Calculations on Si–N bond cleavage by F⁻ in the silicon nitride cluster model Si(OH)3-NH2 in aqueous solution (associative attack at 1 molar etchant, with 2 more water molecules included explicitly) with LC-ωPBE-D3(BJ)/SMD//B3LYP-D4 (remark: this method missed its lab check; ωB97M-V's Si-N barriers are far below those from measured etch rates) yield a Gibbs energy barrier at 25 °C (largest rise from the reactants or any minimum reached first) of 41.6 kJ/mol and a log10 of the Eyring rate per bond in s⁻¹ (25 °C, 1 mol/L of etchant) of 5.5.

Calculations on the reaction Al(Cp)* → Al* + (Cp)* on Al-terminated γ-TiAl(110) with rev-vdW-DF2 (remark: this method puts whole depositions too far uphill) yield a reaction energy (each species adsorbed separately) of 0.85 eV.